Q: What does DFT (LDA) give for the point defect P_N (site 4 of 4) in In2Ga3AlN6 in R3, rhombohedral (1-in-12 replacement) (remark: doubtful: it includes the strain energy of another functional's geometry)?
A: The substitutional energy is 1.8 eV.

Q: What does MS-PBEl give for the point defect Ir_Ni in L12 MnNi3 (1-in-24 replacement) (remark: doubtful: it includes the strain energy of another functional's geometry)?
A: The substitutional energy is 0.1 eV.

Q: What does r2SCAN+SOC give for vanadium at the ruthenium position in ruthenium monoboride in P-6m2, hexagonal (1-in-18 replacement) (remark: doubtful: it includes the strain energy of another functional's geometry)?
A: The substitutional energy is 0.8 eV.

Q: What does DFT (r2SCAN) give for the point defect Sb_Sn in C15b MgCu4Sn (1-in-4 replacement)?
A: The substitutional energy is 0.3 eV.